Compound; Space group; System; Functional; Result
MgZn2SeTe2; Cm; -; PBEsol; Debye characteristic temperature from elastic data 215.7 K
MoW3S8; Imm2; -1% biaxial strain in the (010) plane; PET-OMat-S+D3(BJ) (machine-learned potential); "energy difference ΔE with respect to the unstrained lattice 2.962 meV per atom; average in-plane stress (tensile positive) -2.752 GPa"
HfSSe; P3m1; +6.75% shear strain between [1-100] and [0001]; PBE+D3(BJ); lowest optical phonon frequency at Γ (imaginary shown as negative) 108.5 1/cm
SnSi5C6; P3m1; +0.8% uniaxial strain along [0001]; PBE; "hole effective mass (harmonic mean over directions) 0.605 mₑ; energy difference ΔE with respect to the unstrained lattice 1.037 meV per atom; applied uniaxial stress (σ > 0 for tension) 3.708 GPa"